DFT results

Task: estimate the PBEsol ΔSCF on r2SCAN+rVV10 geometries result for an N atom (in C9H17N2Zr; bonded to 2 C and Zr) of the adsorbed product of the step ZrCp(NMe2)3 → Zr(C5H5)(NMe2)2* + NMe2* on clean (100) surface of germanium with p(2×2) ordering of buckled dimers (coverage 0.78 per nm²) (remark: its lab check passed, but had no case like this; the product may have lower forms).
Answer: N 1s binding energy (referenced to the vacuum level of the adsorbate-free surface, calibrated to one measured line) 403.42 eV

Task: estimate the HSE06 result for F on O's site next to Mg on Ti's site in rutile TiO2 in P42/mnm (charge 0, spin 1/2, about C1 symmetry, nucleus: O with 3 Ti at 1.93 to 2.00 Å, 2.71 Å from the atom with the most spin, mean of 2 alike) (remark: this charge is never the stable one).
Answer: p-orbital spin population in the atom's PAW sphere 0.018 electrons